First-principles data

crystal, symmetry, system, functional, ionization potential (IP) [eV]
Ga1 In3 N5 Sc1, "R3m, #160", "(11-20)-oriented surface, 6.9 Å film", HISS, 5.81